Calculated properties

PET-MAD, by classical dynamics predicts that Nb3NiSi3 (Immm) (temperature: 1600) has an average linear CTE (300–1600 K, MD with a universal MLIP) of 8.5 ×10⁻⁶ K⁻¹.